DFT results

MACE-MPA-0 (machine-learned potential) predicts that hcp columbium [P63/mmc] (remark: without LO-TO splitting) has an ω_max(Γ) of 195 1/cm.